DFT results

formula  case  theory  remark  BE(O 1s) relative to E$_{vac}$ of the surface prior to adsorption (single-line experimental calibration) [eV]  O 1s BE shift from the substrate signal [eV]
α-cristobalite SiO$_2$(101) slab terminated by 2.4 Me3SiO and 2.4 OH groups per nm² of surface  O atom (in a molecule with no bond to the surface; bonded to C; accepting an H bond from O) of intact adsorbed CF3COOH, adsorbed at an areal density of 0.61/nm²  HSE06 ΔSCF on r2SCAN+rVV10 geometries  its lab check passed, but had no case like this; one of several forms of this termination; at best metastable, as a reacted form is lower  537.97  0.74